Calculations on neutral antisite Pt on the Zr sublattice in Cu1 Pt6 Zr1 [P4/mmm, No. 123] (32-atom cell) with PBEsol yield a mean density of states in a window of roughly ±0.4 eV centred on EF of 0.878 states/eV per atom.

With PBEsol, we obtain for a (100)-oriented surface of Ca1 Ga2 Pt2 [I4/mmm, No. 139] (6.1 Å film) a surface energy γ of 1.12 J/m².

With PBEsol+DMFT, we obtain for Al1 Au1 Ga1 Ti1 [Pmmm, No. 47] a max. long-lived d moment (PM state) of 0.169 μB, a largest instantaneous d-shell magnetic moment of 1.665 μB and a quasi-particle mass in units of the bare band mass of 1.158.

With SevenNet-l3i5 (machine-learned potential), we obtain for a Se dopant on a P site in Ge1 La4 P1 Te2 [P2/m, No. 10] (1 in 4) a ΔE_sub of -0.74 eV.

Calculations on Al1 Mg1 O6 Sb1 Zn1 [R3, No. 146] with PBEsol yield a density of 5.489 g/cm^3, a mean NN distance of 1.950 Å, a unit cell dimension a of 5.107 Å, a c of 13.44 Å, an average distance between Zn and its 3 nearest neighbours of 1.994 Å and an average distance between Mg and its 3 nearest neighbours of 2.020 Å.

With PBEsol, we obtain for neutral H at an interstitial site in C3 Hf5 N3 Zr1 [P3m1, No. 156] (36-atom cell, from the pure elements) an E_f of 1.21 eV.

With SevenNet-l3i5 (machine-learned potential), we obtain for Cd substituting for Sb in Sn4SbAs2 [I-42m] (1 in 5) a ΔE_sub of 0.32 eV.

Calculations on a Rb dopant on a K site (site 2 of 2) in Cl6 Hg1 K2 Pb1 [R3, No. 146] (1 in 6) with HSE06 yield a ΔE_sub of -0.03 eV.